First-principles data

| crystal | space group | theory | remark | dissociation barrier of adsorbed CH<sub>4</sub> (r2SCAN) [eV] | dissociative adsorption barrier of gas-phase CH<sub>4</sub> (r2SCAN) [eV] | CH<sub>4</sub> dissociated-state energy with the fragments next to each other (r2SCAN meta-GGA) [eV] | E<sub>TS</sub> for CH<sub>4</sub> dissociation in r2SCAN [eV] |
|---|---|---|---|---|---|---|---|
| Zr<sub>2</sub>Zn<sub>3</sub>Al(111) surface | #25 | r2SCAN meta-GGA | on the Zn side of (111), C next to Zr, H to Zn and Zr | 0.82 | 0.567 | -0.24 | 0.57 |